| Compound | Case | Theory | Remark | E(adsorbed products) − E(separated reactants) [eV] | Reaction energy to the fully separated products, referenced to the separated reactants [eV] | Product desorption energy [eV] |
|---|---|---|---|---|---|---|
| Si0.5Ge0.5(100)-(2×1), with one H on each dimer atom | reaction Si-H* + Ru(EtCp)2 → Si-Ru(EtCp)* + EtCpH (Ru(EtCp)2 = bis(ethylcyclopentadienyl)ruthenium), 1.22 nm² cell | HSE06-D3(BJ)//r2SCAN+rVV10 | not checked against measurements; one random arrangement of the alloy | 0.73 | 2.06 | 1.33 |